First-principles data

formula & system & functional & ground-state QTAIM charge of Hf [e] & final-state partial charge on Hf from Bader analysis, including the charge of the core hole [e] \\
\hline
hydroxylated m-HfO$_{2}$(-111) surface with terminal OH, bridging OH and H$_{2}$O coverages of 2.3, 2.3 and 2.3 nm⁻² & surface Hf atom (bonded to 6 O, and to S of the adsorbate; 2.0 Å below the adsorbate-free surface's top heavy atom) beside intact adsorbed EtSH, θ = 0.76 nm⁻² & r²SCAN on r²SCAN+rVV10 geometries & 2.63 & 2.74 \\